1. Sc7Ti22TaW3N33 (space group Cm): r2SCAN E<sub>form</sub> -1.80 eV atom⁻¹
2. monoclinic Mg<sub>4</sub>SnTaN<sub>6</sub> (space group No. 5): r2SCAN E<sub>form</sub> -0.82 eV atom⁻¹